First-principles data

FeCoB2 (Pmc21), double counting: fixed, kelvin: 600 | r²SCAN+DMFT at 600 K with a fixed double counting | magnetic ions' share of the states at the poorer edge of the gap by DMFT, taken as 0 if there is no gap or a wide band sets it: 0.00 %